DFT results

- 4H-SiC (P6$_{3}$mc, no. 186), $\mathrm{Al_{Si}}$-$\mathrm{Be_{Si}}$ complex, energetically preferred configuration in each charge state: DFT-HSE06 (remark: the pair may not be bound; not checked against measurements) formation energy change ΔE$_{form}$ at the VBM for defect charge -2 and a -1.5% hydrostatic change in cell volume 77 meV, formation energy change ΔE$_{form}$ at the VBM for defect charge -2 and a +1.5% hydrostatic change in cell volume -83 meV, change in defect formation energy at -2% biaxial strain in the (001) plane for charge state -2, with the Fermi level at the VBM 4 meV, change in defect formation energy at +2% biaxial strain in the (001) plane for charge state -2, with the Fermi level at the VBM -444 meV, ΔE$_{form}$ (-1% strain, uniaxial stress ∥ [100], q = -2, E$_{F}$ at VBM, most stable orientation) -108 meV, ΔE$_{form}$ (+1% strain, uniaxial stress ∥ [100], q = -2, E$_{F}$ at VBM, most stable orientation) -130 meV
- polar orthorhombic (Pca21) ZrO2 with Ca on 6.25% of the cation sites and Mo on 6.25% of the cation sites, stress-free, one quasi-random Zr28Ca2Mo2O64 cell, uniform polarization reversal through the tetragonal structure: r2SCAN+rVV10 average anion displacement relative to the cations 0.557 Å, effective charge of an anion over its travel -1.99 e
- c-Si, $\mathrm{Sn_{Si}}$-$\mathrm{Cr_{i}}$ complex, charge +1, spin 5/2, about C2v symmetry, nucleus: Cr with 9 Si at 2.48 to 2.78 Å and 1 Sn at 2.84 Å, part of the defect and with the most spin: DFT-HSE06 ∫(ρ↑ − ρ↓) dV over the atom's Voronoi cell 3.994 electrons, PAW-sphere s spin population of the atom 0.033 electrons, l = 1 component of the spin population in the atom's PAW sphere 0.038 electrons, integrated d spin density inside the atomic PAW sphere 3.734 electrons
- α-Al$_{2}$O$_{3}$, $\mathrm{Ge_{Al}}$-$\mathrm{V_{O}}$ complex, total magnetic moment 0 μB for q = +1 and 1 μB for q = 0: HISS (remark: this method missed its lab check) (+/0) defect level above the top of the valence band 6.46 eV, (+/0) defect level below the bottom of the conduction band 2.98 eV
- (0001)-oriented wurtzite-phase ZnO, surface-hydroxylated to 5.6 bridging OH groups/nm², O atom (in C2H7O3Sn; bonded to C and Sn) of the adsorbed product of the step O-Sn(OMe)3* + H2O → O-Sn(OH)(OMe)2* + MeOH (earlier: Sn(OMe)4 monomer binds at O-H and loses OMe as MeOH), at a coverage of 0.92/nm²: PBEsol ΔSCF on r2SCAN+rVV10 geometries (remark: not checked against measurements; the slab has an unscreened polarization field; the product may have lower forms) core-level O 1s binding-energy shift (relative to O bonded to C and Sn in gaseous Sn(OMe)4) -3.18 eV
- β-ZrF4(100), reaction Zr* + 4 F* + 4 H2O(g) → Zr vacancy + Zr(OH)4(g) + 4 HF(g) at a top Zr atom (originally bonded to 6 F), 1.54 nm² cell: RPBE//r2SCAN+rVV10 (remark: r2SCAN+rVV10 missed its lab check on which materials etch) ΔE$_{overall}$ per atom removed 3.15 eV
- vacuum-separated ZrO$_{2}$ (101) slab containing 6 cation planes and constructed from the tetragonal structure (space group P42/nmc), Ga one cation layer below the outermost, 2 Ga-for-Zr substitution and 1 missing O per 45 Å² cell, nothing adsorbed, axes of the 3.6 × 3.6 × 5.2 Å cell: r2SCAN+rVV10 (remark: not checked against measurements) doping energy per Ga atom, β-Ga$_{2}$O$_{3}$ source and m-ZrO$_{2}$ sink 0.616 eV per Ga, ΔE$_{vac}$(doped) − ΔE$_{vac}$(undoped) with ΔE$_{vac}$ taken as dopant-side face minus far face -0.20 eV
- hydroxylated α-cristobalite SiO$_{2}$(101) (single silanols, 4.9 OH/nm²), gain peak (mostly the bend of OH bonded to Hf and Si) in the infrared difference spectrum (after less before, reacting groups only, field normal to the surface, 20 cm-1 line width) of the step O-HfCl3* + MeOH → O-HfCl2(OMe)* + HCl (earlier: HfCl4 binds at O-H and loses Cl as HCl), cell area 1.6 nm²: r2SCAN+rVV10 (remark: not checked against measurements; the product may have lower forms) per-cell gain in infrared absorption intensity, given as that of one equally tall line 250 km/mol
- orthorhombic PdSi (Pnma, no. 62), unsupported (010) film with a thickness of 1.38 nm, made, 8 atomic layers thick, [100] transport direction, T = 300 K: DFT-r2SCAN (remark: not checked against measurements) Sharvin conductance per unit width with E$_{F}$ shifted by -0.2 eV 7.74 G₀/nm, Sharvin conductance per unit width with E$_{F}$ shifted by -0.1 eV 8.37 G₀/nm, Sharvin conductance per unit width with E$_{F}$ shifted by +0.1 eV 8.55 G₀/nm, Sharvin conductance per unit width with E$_{F}$ shifted by +0.2 eV 9.31 G₀/nm
- trigonal V$_{2}$N (P-31m, no. 162), interstitial iron ($\mathrm{Fe_{i}}$) diffusion: DFT-r2SCAN (remark: not checked against measurements) migration energy in the (001) plane 1.64 eV, migration barrier in all three dimensions 2.05 eV, solution energy at the highest saddle point, relative to bulk Fe 5.57 eV
- AuAl2 (Fm-3m), dissolved Y, rich limits set by the pure elements or spontaneous vacancies, ignoring other compounds: PBEsol on r2SCAN geometries (remark: the same calculation in r2SCAN missed its lab check; may not be converged with the cell's size; this route is in doubt) equilibrium activation energy for diffusion by the Al vacancy mechanism, relative to its most stable site (Au-rich limit) 1.65 eV, activation energy for Al-vacancy-mediated diffusion at equilibrium under Al-rich conditions, referenced to the most stable site 2.32 eV
- cubic GaP, $\mathrm{Cd_{Ga}}$-$\mathrm{Zn_{Ga}}$ complex, charge -1, spin 1/2, about Cs symmetry, nucleus: Cd with 4 P at 2.48 to 2.55 Å, part of the defect, 2.55 Å from the atom with the most spin: PBEsol on HSE06 geometries (remark: the isotropic part lacks core polarization) isotropic part of the hyperfine interaction with cadmium-111 45.9 MHz, axial hyperfine parameter b of ¹¹¹Cd (defined by A∥ = a + 2b) -23.7 MHz
- Pca2₁ Hf$_{0.5}$Zr$_{0.5}$O$_{2}$ with Y on 6.25% and Ta on 6.25% of the cation sites, coherent with the (001) plane of the polar phase at -2% biaxial strain, in its own most stable orientation, one SQS supercell (Hf$_{14}$Zr$_{14}$Y$_{2}$Ta$_{2}$O$_{64}$): DFT-r2SCAN (remark: not checked against measurements) film energy relative to the polar orthorhombic phase (Pca2_1) film -21.5 meV per formula unit
- cubic PtAl$_{2}$ (Fm-3m, no. 225), $\mathrm{B_{i}}$, most stable, B-for-Pt kick-out, B surrounded by 8 Al, host Pt relaxed off lattice sites, μ_B from B$_{2}$H$_{6}$ with loss of H$_{2}$: r2SCAN+rVV10 on rescaled r2SCAN geometries (remark: not checked against measurements; the lowest interstitial has a host atom off its site, which may take a high barrier to reach; in the undisturbed crystal it would dissolve less, bind to vacancies much more strongly and perhaps move faster) dissolution energy neglecting zero-point vibrations 1.39 eV, heat of solution with the ZPE correction calculated in r2SCAN 1.02 eV
- amorphous In-Zn oxide (In:Zn = 1:2), O atom (neighbours Zn at 1.93 Å (which has 4 O), Zn at 1.97 Å (4 O), Zn at 1.97 Å (4 O), In at 2.20 Å (5 O); 2.74 Å from the defect) at an O vacancy (charge 0; the missing O was bonded to 2 In and 2 Zn; nearest metals Zn at 1.7 Å, In at 2.1 Å, In at 2.1 Å, Zn at 2.7 Å and Zn at 3.3 Å): LAK ΔSCF on r2SCAN geometries (remark: not checked against measurements; a learned potential made the glass; it may ionize in a larger cell) ΔBE(O 1s) relative to the O mean in the defect-free film 0.15 eV
- cubic NiSi$_{2}$ (Fm-3m, no. 225), interstitial antimony ($\mathrm{Sb_{i}}$) diffusion: PBEsol on r2SCAN geometries (remark: not checked against measurements) migration barrier in all three dimensions 1.65 eV, solution energy at the highest saddle point, relative to bulk Sb 7.19 eV